Simulation summary

PBE0 run on Na2Ca11Mg21Ga2O36 (#156) finished: ρ_calc = 3.68 g/cm3, formation energy ΔEcp relative to the most competing phases = 106 meV per atom
r2SCAN+rVV10 run on Li16Zn8Al16Se39 (#1) finished: ρ_calc = 3.81 g/cm3, formation energy ΔEcp relative to the most competing phases = 40 meV per atom, cohesion energy = 3.71 eV per atom
r2SCAN+rVV10 run on PbHg10TcTe4S8 (P1) finished: ρ_calc = 7.52 g/cm3, formation energy ΔEcp relative to the most competing phases = 160 meV per atom, cohesion energy = 2.30 eV per atom, total density of states (TDOS) at EF = 0.20 per eV per atom
r2SCAN meta-GGA run on Ge2Nb9S6 (P-62m) finished: ρ_calc = 6.18 g/cm3, cohesion energy = 5.83 eV per atom, total density of states (TDOS) at EF = 0.519 per eV per atom
r2SCAN+rVV10 run on CdZn3O4 (Pmn21) finished: ρ_calc = 6.11 g/cm3, formation energy ΔEcp relative to the most competing phases = 33 meV per atom, cohesion energy = 3.77 eV per atom
r2SCAN meta-GGA run on LuZnBe(PO4)F4 (#51) finished: ρ_calc = 5.38 g/cm3, formation energy ΔEcp relative to the most competing phases = 53 meV per atom, cohesion energy = 5.44 eV per atom
r2SCAN meta-GGA run on Hg4Zr9N6 (R-3m) finished: ρ_calc = 9.45 g/cm3, formation energy ΔEcp relative to the most competing phases = 43 meV per atom, cohesion energy = 5.60 eV per atom, total density of states (TDOS) at EF = 0.55 per eV per atom
r2SCAN meta-GGA run on BiBO3 (#167) finished: ρ_calc = 6.82 g/cm3, formation energy ΔEcp relative to the most competing phases = 17 meV per atom, cohesion energy = 5.37 eV per atom